Relaxed structures from a DFT study of the reaction WF5* → WF4* + F* (further dissociation; following WF6 → WF5* + F*; the grafted W is bonded to one Ge of the surface) on bare Ge(100), with buckled dimers (p(2×2))

They can include metastable forms and reference structures, such as a clean host or a free molecule. Learned potentials proposed many of the starting structures, and made any amorphous part.

A slab (F6Ge56H16W), relaxed in r2SCAN+rVV10 with the first 32 atoms held:
79
Lattice="11.3135 0 0 0 11.3135 0 0 0 25" pbc="T T F"
H 3.683 0.842 6.007
H 9.322 0.855 6
H 4.815 1.974 6.007
H 10.459 1.992 6
H 0.855 3.665 6
H 6.498 3.683 6.007
H 1.992 4.802 6
H 7.63 4.815 6.007
H 3.665 6.511 6
H 9.34 6.498 6.007
H 4.802 7.649 6
H 10.472 7.63 6.007
H 0.842 9.34 6.007
H 6.511 9.322 6
H 1.974 10.472 6.007
H 7.649 10.459 6
Ge 2.828 0 6.938
Ge 8.485 0 6.938
Ge 0 2.828 6.938
Ge 5.657 2.828 6.938
Ge 2.828 5.657 6.938
Ge 8.485 5.657 6.938
Ge 0 8.485 6.938
Ge 5.657 8.485 6.938
Ge 1.414 1.414 8.352
Ge 7.071 1.414 8.352
Ge 4.243 4.243 8.352
Ge 9.899 4.243 8.352
Ge 1.414 7.071 8.352
Ge 7.071 7.071 8.352
Ge 4.243 9.899 8.352
Ge 9.899 9.899 8.352
Ge 11.304 0.012 9.757
Ge 8.525 2.789 9.756
Ge 2.784 2.873 9.767
Ge 0.017 5.64 9.76
Ge 5.645 5.667 9.758
Ge 2.87 8.444 9.755
Ge 8.449 8.521 9.761
Ge 5.658 11.312 9.765
Ge 4.217 1.443 11.103
Ge 7.087 4.225 11.076
Ge 9.891 7.084 11.078
Ge 1.438 9.885 11.073
Ge 9.924 1.405 11.254
Ge 1.395 4.259 11.279
Ge 4.252 7.042 11.255
Ge 7.051 9.916 11.251
Ge 8.522 5.618 12.446
Ge 0.049 8.455 12.442
Ge 5.673 2.831 12.486
Ge 2.828 11.3 12.484
Ge 8.468 0.021 12.696
Ge 11.302 2.824 12.74
Ge 2.829 5.664 12.739
Ge 5.632 8.501 12.7
Ge 7.131 7.003 13.963
Ge 9.946 9.817 13.956
Ge 1.562 1.437 14.074
Ge 7.104 1.561 14.08
Ge 4.196 4.076 14.076
Ge 9.733 4.22 14.064
Ge 1.439 7.235 14.062
Ge 4.088 9.86 14.081
Ge 4.967 0.682 14.858
Ge 6.35 4.877 14.886
Ge 0.753 10.594 14.891
Ge 10.836 6.136 15.158
Ge 9.05 7.92 15.213
Ge 3.265 2.371 15.694
Ge 8.087 3.231 15.712
Ge 2.422 8.876 15.715
F 7.184 9.826 16.09
F 11.212 5.762 16.833
W 8.031 8.813 17.453
F 6.441 7.872 17.564
F 9.722 9.547 17.701
F 8.708 7.33 18.296
F 7.489 10.297 18.434

A slab (F6Ge56H16W), relaxed in r2SCAN+rVV10 with the first 32 atoms held:
79
Lattice="11.3135 0 0 0 11.3135 0 0 0 25" pbc="T T F"
H 3.683 0.842 6.007
H 9.322 0.855 6
H 4.815 1.974 6.007
H 10.459 1.992 6
H 0.855 3.665 6
H 6.498 3.683 6.007
H 1.992 4.802 6
H 7.63 4.815 6.007
H 3.665 6.511 6
H 9.34 6.498 6.007
H 4.802 7.649 6
H 10.472 7.63 6.007
H 0.842 9.34 6.007
H 6.511 9.322 6
H 1.974 10.472 6.007
H 7.649 10.459 6
Ge 2.828 0 6.938
Ge 8.485 0 6.938
Ge 0 2.828 6.938
Ge 5.657 2.828 6.938
Ge 2.828 5.657 6.938
Ge 8.485 5.657 6.938
Ge 0 8.485 6.938
Ge 5.657 8.485 6.938
Ge 1.414 1.414 8.352
Ge 7.071 1.414 8.352
Ge 4.243 4.243 8.352
Ge 9.899 4.243 8.352
Ge 1.414 7.071 8.352
Ge 7.071 7.071 8.352
Ge 4.243 9.899 8.352
Ge 9.899 9.899 8.352
Ge 11.309 0.005 9.767
Ge 8.517 2.796 9.757
Ge 2.792 2.867 9.759
Ge 0.014 5.648 9.755
Ge 5.64 5.673 9.763
Ge 2.873 8.44 9.762
Ge 8.446 8.522 9.758
Ge 5.666 11.302 9.755
Ge 4.226 1.427 11.082
Ge 7.084 4.232 11.084
Ge 9.888 7.088 11.078
Ge 1.443 9.872 11.095
Ge 9.908 1.403 11.249
Ge 7.041 9.908 11.25
Ge 1.406 4.27 11.253
Ge 4.258 7.056 11.277
Ge 2.831 0.005 12.485
Ge 5.631 2.848 12.456
Ge 8.462 5.693 12.45
Ge 11.309 8.483 12.482
Ge 0.01 2.825 12.69
Ge 2.827 5.651 12.739
Ge 5.66 8.492 12.736
Ge 8.488 11.296 12.691
Ge 6.996 1.455 14.006
Ge 4.224 4.079 14.048
Ge 9.844 4.314 13.998
Ge 7.226 7.09 14.041
Ge 1.551 1.454 14.057
Ge 1.456 7.232 14.083
Ge 9.856 9.753 14.062
Ge 4.075 9.85 14.09
Ge 0.68 10.628 14.839
Ge 4.854 0.699 14.889
Ge 10.609 6.45 14.882
Ge 7.87 3.433 15.177
Ge 6.123 5.214 15.177
Ge 3.21 2.446 15.692
Ge 8.866 8.09 15.693
Ge 2.366 8.937 15.703
F 8.312 3.035 16.828
F 5.075 7.391 17.05
F 5.336 3.788 17.475
F 3.521 5.586 17.531
W 5.368 5.657 17.646
F 7.097 6.271 17.919
F 5.506 5.187 19.437

A slab (F6Ge56H16W), relaxed in r2SCAN+rVV10 with the first 32 atoms held:
79
Lattice="11.3135 0 0 0 11.3135 0 0 0 25" pbc="T T F"
H 3.683 0.842 6.007
H 9.322 0.855 6
H 4.815 1.974 6.007
H 10.459 1.992 6
H 0.855 3.665 6
H 6.498 3.683 6.007
H 1.992 4.802 6
H 7.63 4.815 6.007
H 3.665 6.511 6
H 9.34 6.498 6.007
H 4.802 7.648 6
H 10.472 7.63 6.007
H 0.842 9.34 6.007
H 6.511 9.322 6
H 1.974 10.472 6.007
H 7.648 10.459 6
Ge 2.828 0 6.938
Ge 8.485 0 6.938
Ge 0 2.828 6.938
Ge 5.657 2.828 6.938
Ge 2.828 5.657 6.938
Ge 8.485 5.657 6.938
Ge 0 8.485 6.938
Ge 5.657 8.485 6.938
Ge 1.414 1.414 8.352
Ge 7.071 1.414 8.352
Ge 4.243 4.243 8.352
Ge 9.899 4.243 8.352
Ge 1.414 7.071 8.352
Ge 7.071 7.071 8.352
Ge 4.243 9.899 8.352
Ge 9.899 9.899 8.352
Ge 11.306 0.013 9.764
Ge 8.518 2.796 9.756
Ge 2.788 2.871 9.755
Ge 0.016 5.64 9.764
Ge 5.639 5.677 9.762
Ge 2.861 8.452 9.766
Ge 8.458 8.502 9.751
Ge 5.665 11.305 9.756
Ge 4.224 1.436 11.078
Ge 7.079 4.228 11.082
Ge 9.891 7.086 11.099
Ge 1.421 9.882 11.104
Ge 7.056 9.891 11.224
Ge 9.929 1.424 11.253
Ge 1.415 4.264 11.266
Ge 4.241 7.049 11.267
Ge 2.842 0.002 12.477
Ge 5.624 2.857 12.456
Ge 8.561 5.566 12.456
Ge 0.032 8.453 12.496
Ge 8.478 11.308 12.648
Ge 0.014 2.839 12.732
Ge 5.649 8.5 12.701
Ge 2.792 5.695 12.751
Ge 7.18 6.985 13.93
Ge 7.002 1.45 13.975
Ge 4.189 4.096 14.032
Ge 9.955 9.886 14.033
Ge 1.594 1.468 14.066
Ge 9.98 4.409 14.094
Ge 1.309 7.137 14.116
Ge 4.078 9.843 14.077
Ge 4.882 0.68 14.882
Ge 0.81 10.613 14.862
Ge 8.002 3.361 15.136
Ge 9.264 7.768 15.068
Ge 6.145 5.06 15.15
Ge 2.393 8.842 15.643
Ge 3.256 2.439 15.702
Ge 11.016 6.037 15.723
F 5.813 8.437 16.196
F 8.249 8.214 16.705
F 8.273 2.873 16.799
W 6.616 6.917 16.898
F 8.096 5.782 17.049
F 4.903 6.464 17.445
F 6.896 7.123 18.717

A slab (F6Ge56H16W), relaxed in r2SCAN+rVV10 with the first 32 atoms held:
79
Lattice="11.3135 0 0 0 11.3135 0 0 0 25" pbc="T T F"
H 3.683 0.842 6.007
H 9.322 0.855 6
H 4.815 1.974 6.007
H 10.459 1.992 6
H 0.855 3.665 6
H 6.498 3.683 6.007
H 1.992 4.802 6
H 7.63 4.815 6.007
H 3.665 6.511 6
H 9.34 6.498 6.007
H 4.802 7.649 6
H 10.472 7.63 6.007
H 0.842 9.34 6.007
H 6.511 9.322 6
H 1.974 10.472 6.007
H 7.649 10.459 6
Ge 2.828 0 6.938
Ge 8.485 0 6.938
Ge 0 2.828 6.938
Ge 5.657 2.828 6.938
Ge 2.828 5.657 6.938
Ge 8.485 5.657 6.938
Ge 0 8.485 6.938
Ge 5.657 8.485 6.938
Ge 1.414 1.414 8.352
Ge 7.071 1.414 8.352
Ge 4.243 4.243 8.352
Ge 9.899 4.243 8.352
Ge 1.414 7.071 8.352
Ge 7.071 7.071 8.352
Ge 4.243 9.899 8.352
Ge 9.899 9.899 8.352
Ge 11.303 0.013 9.756
Ge 8.526 2.789 9.757
Ge 2.785 2.873 9.767
Ge 0.017 5.638 9.758
Ge 5.647 5.665 9.758
Ge 2.868 8.445 9.755
Ge 8.45 8.521 9.761
Ge 5.658 11.312 9.766
Ge 4.212 1.439 11.104
Ge 7.086 4.22 11.079
Ge 9.884 7.075 11.078
Ge 1.432 9.884 11.072
Ge 9.927 1.406 11.255
Ge 1.397 4.261 11.278
Ge 4.255 7.047 11.251
Ge 7.054 9.918 11.251
Ge 0.047 8.44 12.435
Ge 5.672 2.823 12.488
Ge 8.512 5.615 12.452
Ge 2.82 11.298 12.485
Ge 8.471 0.023 12.698
Ge 11.305 2.829 12.739
Ge 2.836 5.667 12.733
Ge 5.632 8.506 12.696
Ge 9.974 9.832 13.948
Ge 7.129 7.017 13.973
Ge 1.573 1.457 14.079
Ge 7.118 1.566 14.091
Ge 4.209 4.087 14.073
Ge 9.738 4.223 14.065
Ge 1.455 7.245 14.057
Ge 4.094 9.872 14.075
Ge 4.975 0.695 14.852
Ge 6.362 4.888 14.885
Ge 0.779 10.614 14.89
Ge 10.862 6.134 15.147
Ge 9.062 7.891 15.192
Ge 3.279 2.387 15.69
Ge 8.096 3.239 15.722
Ge 2.432 8.887 15.714
F 6.949 9.772 16.292
F 11.208 5.779 16.833
F 8.772 11.116 17.07
W 8.449 9.296 17.296
F 10.315 9.149 17.358
F 7.36 7.852 17.723
F 8.666 9.313 19.134

A slab (F6Ge56H16W), relaxed in r2SCAN+rVV10 with the first 32 atoms held:
79
Lattice="11.3135 0 0 0 11.3135 0 0 0 25" pbc="T T F"
H 3.683 0.842 6.007
H 9.322 0.855 6
H 4.815 1.974 6.007
H 10.459 1.992 6
H 0.855 3.665 6
H 6.498 3.683 6.007
H 1.992 4.802 6
H 7.63 4.815 6.007
H 3.665 6.511 6
H 9.34 6.498 6.007
H 4.802 7.649 6
H 10.472 7.63 6.007
H 0.842 9.34 6.007
H 6.511 9.322 6
H 1.974 10.472 6.007
H 7.649 10.459 6
Ge 2.828 0 6.938
Ge 8.485 0 6.938
Ge 0 2.828 6.938
Ge 5.657 2.828 6.938
Ge 2.828 5.657 6.938
Ge 8.485 5.657 6.938
Ge 0 8.485 6.938
Ge 5.657 8.485 6.938
Ge 1.414 1.414 8.352
Ge 7.071 1.414 8.352
Ge 4.243 4.243 8.352
Ge 9.899 4.243 8.352
Ge 1.414 7.071 8.352
Ge 7.071 7.071 8.352
Ge 4.243 9.899 8.352
Ge 9.899 9.899 8.352
Ge 11.302 0.014 9.757
Ge 8.525 2.79 9.757
Ge 2.785 2.872 9.766
Ge 0.017 5.636 9.756
Ge 5.647 5.665 9.758
Ge 2.868 8.445 9.755
Ge 8.449 8.522 9.76
Ge 5.658 11.312 9.766
Ge 4.211 1.438 11.105
Ge 7.084 4.219 11.081
Ge 9.881 7.07 11.073
Ge 1.429 9.883 11.073
Ge 9.927 1.408 11.256
Ge 1.397 4.261 11.277
Ge 4.256 7.049 11.252
Ge 7.055 9.921 11.251
Ge 0.047 8.427 12.429
Ge 5.672 2.82 12.489
Ge 8.513 5.612 12.452
Ge 2.818 11.297 12.487
Ge 8.471 0.025 12.701
Ge 11.306 2.832 12.74
Ge 2.837 5.666 12.731
Ge 5.634 8.51 12.695
Ge 9.983 9.829 13.932
Ge 7.135 7.025 13.969
Ge 1.579 1.467 14.081
Ge 7.119 1.568 14.095
Ge 4.213 4.091 14.071
Ge 9.738 4.225 14.07
Ge 1.455 7.243 14.056
Ge 4.097 9.875 14.076
Ge 4.978 0.696 14.86
Ge 6.367 4.893 14.877
Ge 0.786 10.622 14.88
Ge 10.864 6.137 15.155
Ge 9.051 7.897 15.208
Ge 3.283 2.394 15.695
Ge 8.093 3.243 15.723
Ge 2.433 8.888 15.71
F 7.09 9.725 15.949
F 8.899 0.009 16.717
F 11.233 5.768 16.831
W 8.535 9.54 17.155
F 10.368 9.521 17.431
F 8.573 8.07 18.279
F 7.194 10.054 18.333

A slab (F6Ge56H16W), relaxed in r2SCAN+rVV10 with the first 32 atoms held:
79
Lattice="11.3135 0 0 0 11.3135 0 0 0 25" pbc="T T F"
H 3.683 0.842 6.007
H 9.322 0.855 6
H 4.815 1.974 6.007
H 10.459 1.992 6
H 0.855 3.665 6
H 6.498 3.683 6.007
H 1.992 4.802 6
H 7.63 4.815 6.007
H 3.665 6.511 6
H 9.34 6.498 6.007
H 4.802 7.649 6
H 10.472 7.63 6.007
H 0.842 9.34 6.007
H 6.511 9.322 6
H 1.974 10.472 6.007
H 7.649 10.459 6
Ge 2.828 0 6.938
Ge 8.485 0 6.938
Ge 0 2.828 6.938
Ge 5.657 2.828 6.938
Ge 2.828 5.657 6.938
Ge 8.485 5.657 6.938
Ge 0 8.485 6.938
Ge 5.657 8.485 6.938
Ge 1.414 1.414 8.352
Ge 7.071 1.414 8.352
Ge 4.243 4.243 8.352
Ge 9.899 4.243 8.352
Ge 1.414 7.071 8.352
Ge 7.071 7.071 8.352
Ge 4.243 9.899 8.352
Ge 9.899 9.899 8.352
Ge 11.298 0.024 9.757
Ge 8.504 2.812 9.755
Ge 2.797 2.852 9.77
Ge 0.013 5.624 9.756
Ge 5.64 5.672 9.752
Ge 2.865 8.476 9.762
Ge 8.459 8.514 9.768
Ge 5.666 11.296 9.759
Ge 4.238 1.42 11.109
Ge 7.086 4.263 11.1
Ge 9.906 7.07 11.085
Ge 1.44 9.933 11.101
Ge 9.886 1.402 11.227
Ge 4.255 7.058 11.233
Ge 1.391 4.228 11.265
Ge 7.055 9.91 11.254
Ge 0.133 8.387 12.415
Ge 5.746 2.759 12.467
Ge 8.504 5.66 12.503
Ge 2.869 0.011 12.562
Ge 8.485 0.006 12.694
Ge 11.23 2.841 12.714
Ge 2.8 5.683 12.675
Ge 5.616 8.505 12.7
Ge 9.995 9.714 13.791
Ge 4.269 4.177 13.953
Ge 7.123 7.081 14.049
Ge 1.247 1.273 14.103
Ge 7.146 1.546 14.106
Ge 9.719 4.237 14.095
Ge 1.481 7.214 14.086
Ge 4.057 9.806 14.1
Ge 3.398 2.093 14.854
Ge 6.43 4.873 14.895
Ge 5.253 0.37 15.139
Ge 10.838 6.155 15.146
Ge 9.065 7.942 15.298
Ge 0.573 10.522 15.283
Ge 8.111 3.187 15.756
Ge 2.448 8.816 15.765
F 7.869 10.404 15.964
F 9.586 0.692 16.155
W 9.664 10.141 16.612
F 11.252 5.732 16.801
F 5.363 0.267 16.882
F 10.814 8.903 17.389
F 9.206 10.589 18.341

A slab (F6Ge56H16W), relaxed in r2SCAN+rVV10 with the first 32 atoms held:
79
Lattice="11.3135 0 0 0 11.3135 0 0 0 25" pbc="T T F"
H 3.683 0.842 6.007
H 9.322 0.855 6
H 4.815 1.974 6.007
H 10.459 1.992 6
H 0.855 3.665 6
H 6.498 3.683 6.007
H 1.992 4.802 6
H 7.63 4.815 6.007
H 3.665 6.511 6
H 9.34 6.498 6.007
H 4.802 7.649 6
H 10.472 7.63 6.007
H 0.842 9.34 6.007
H 6.511 9.322 6
H 1.974 10.472 6.007
H 7.649 10.459 6
Ge 2.828 0 6.938
Ge 8.485 0 6.938
Ge 0 2.828 6.938
Ge 5.657 2.828 6.938
Ge 2.828 5.657 6.938
Ge 8.485 5.657 6.938
Ge 0 8.485 6.938
Ge 5.657 8.485 6.938
Ge 1.414 1.414 8.352
Ge 7.071 1.414 8.352
Ge 4.243 4.243 8.352
Ge 9.899 4.243 8.352
Ge 1.414 7.071 8.352
Ge 7.071 7.071 8.352
Ge 4.243 9.899 8.352
Ge 9.899 9.899 8.352
Ge 5.66 0.002 9.766
Ge 11.303 0.011 9.757
Ge 8.527 2.786 9.756
Ge 2.791 2.866 9.772
Ge 0.023 5.633 9.756
Ge 5.642 5.669 9.755
Ge 2.863 8.449 9.757
Ge 8.455 8.517 9.764
Ge 4.221 1.434 11.115
Ge 7.08 4.222 11.068
Ge 9.919 7.09 11.075
Ge 1.444 9.903 11.078
Ge 7.053 9.917 11.248
Ge 9.924 1.403 11.259
Ge 1.391 4.251 11.281
Ge 4.247 7.045 11.253
Ge 8.537 5.616 12.416
Ge 0.042 8.475 12.449
Ge 2.808 0.019 12.493
Ge 5.675 2.836 12.495
Ge 8.457 0.019 12.711
Ge 2.815 5.669 12.735
Ge 5.605 8.535 12.697
Ge 0.007 2.799 12.754
Ge 7.085 6.961 13.898
Ge 10.047 9.905 13.948
Ge 9.7 4.19 14.043
Ge 1.534 1.368 14.086
Ge 7.09 1.558 14.101
Ge 4.166 4.07 14.076
Ge 1.468 7.292 14.062
Ge 4.038 9.862 14.089
Ge 4.924 0.691 14.842
Ge 6.327 4.848 14.903
Ge 10.905 6.063 15.097
Ge 9.095 7.898 15.089
Ge 0.678 10.672 15.293
Ge 3.23 2.364 15.678
Ge 8.086 3.222 15.735
Ge 2.449 8.86 15.786
F 6.136 8.951 16.43
F 11.184 5.769 16.802
F 0.033 11.197 16.845
W 7.789 8.395 17.078
F 8.153 10.188 17.319
F 7.002 6.739 17.398
F 8.928 8.033 18.465

A slab (F6Ge56H16W), relaxed in r2SCAN+rVV10 with the first 32 atoms held:
79
Lattice="11.3135 0 0 0 11.3135 0 0 0 25" pbc="T T F"
H 3.683 0.842 6.007
H 9.322 0.855 6
H 4.815 1.974 6.007
H 10.459 1.992 6
H 0.855 3.665 6
H 6.498 3.683 6.007
H 1.992 4.802 6
H 7.63 4.815 6.007
H 3.665 6.511 6
H 9.34 6.498 6.007
H 4.802 7.648 6
H 10.472 7.63 6.007
H 0.842 9.34 6.007
H 6.511 9.322 6
H 1.974 10.472 6.007
H 7.648 10.459 6
Ge 2.828 0 6.938
Ge 8.485 0 6.938
Ge 0 2.828 6.938
Ge 5.657 2.828 6.938
Ge 2.828 5.657 6.938
Ge 8.485 5.657 6.938
Ge 0 8.485 6.938
Ge 5.657 8.485 6.938
Ge 1.414 1.414 8.352
Ge 7.071 1.414 8.352
Ge 4.243 4.243 8.352
Ge 9.899 4.243 8.352
Ge 1.414 7.071 8.352
Ge 7.071 7.071 8.352
Ge 4.243 9.899 8.352
Ge 9.899 9.899 8.352
Ge 5.65 0.009 9.763
Ge 11.307 0.012 9.761
Ge 8.519 2.805 9.759
Ge 2.795 2.865 9.766
Ge 0.011 5.623 9.752
Ge 5.64 5.675 9.759
Ge 2.877 8.447 9.755
Ge 8.453 8.509 9.759
Ge 4.213 1.442 11.131
Ge 7.095 4.261 11.09
Ge 9.908 7.076 11.08
Ge 1.468 9.904 11.075
Ge 9.911 1.411 11.245
Ge 7.038 9.912 11.217
Ge 1.389 4.239 11.261
Ge 4.251 7.045 11.264
Ge 0.129 8.398 12.404
Ge 2.791 0.039 12.532
Ge 5.715 2.838 12.489
Ge 8.499 5.664 12.494
Ge 8.486 11.283 12.645
Ge 0.01 2.79 12.736
Ge 2.797 5.656 12.714
Ge 5.609 8.545 12.697
Ge 9.997 9.729 13.788
Ge 7.016 1.375 14.043
Ge 4.133 4.05 14.031
Ge 9.86 4.295 14.032
Ge 7.146 7.138 14.021
Ge 1.471 1.355 14.135
Ge 1.464 7.224 14.075
Ge 4.011 9.82 14.092
Ge 4.85 0.637 14.87
Ge 6.147 5.081 14.885
Ge 7.935 3.326 15.197
Ge 10.829 6.229 15.19
Ge 0.535 10.645 15.235
Ge 9.045 8 15.339
Ge 3.203 2.375 15.687
Ge 2.355 8.877 15.741
F 7.84 10.472 15.934
F 9.531 0.788 16.09
W 9.646 10.254 16.586
F 11.252 5.777 16.828
F 8.11 3.172 16.923
F 10.783 9.036 17.41
F 9.201 10.762 18.301
